Computed values

1. AuScSnSeS2 (Cmcm), 197Au Mössbauer spectrum: r²SCAN electric quadrupole splitting at the gold nucleus -4.36 mm/s, electric field gradient Vzz at Au -41.1 ×10²¹ V/m², η of the EFG at Au 0.04
2. Rb3AuH6 (I4/mmm), 197Au Mössbauer spectrum: r²SCAN electric quadrupole splitting at the gold nucleus 8.71 mm/s, electric field gradient Vzz at Au 82.2 ×10²¹ V/m², η of the EFG at Au 0.00
3. amorphous Hf33.33O66.67, cobalt in an interstitial position: HSE06 (remark: this method missed its lab check; a learned potential made the glass; only 2 of 5 sites gave a value) std. dev. over sites, vertical level vs. VBM, +4 → +3 1.86 eV
4. Sr2Pd3Au (R-3m): r²SCAN electric field gradient Vzz at Au -32.7 ×10²¹ V/m², η of the EFG at Au 0.00, size of the Au NMR quadrupolar coupling CQ 433 MHz, highest Au NQR frequency 216 MHz
5. AuTe2Cl (Cmcm), 197Au Mössbauer spectrum: r2SCAN+rVV10 electric quadrupole splitting at the gold nucleus 2.26 mm/s, electric field gradient Vzz at Au 20.8 ×10²¹ V/m², η of the EFG at Au 0.38
6. TaNiRuIr (Pmmm), neutral iridium vacancy, Ir-rich: r²SCAN (remark: ends as Ru on Ir's site, 4.6 Å from a vacancy of Ru) change in total magnetization 0.0 μB
7. Sc3Fe2Co7 (R-3m): r2SCAN with spin–orbit coupling orbital magnetic moment of iron with spins along c 0.052 μB, Fe orbital moment for magnetization along the a axis 0.052 μB
8. V4CrFe (C2/m): r2SCAN with spin–orbit coupling MAE/V 0.0033 MJ/m³, magneto-crystalline anisotropy energy E_MCA 0.0003 meV per magnetic atom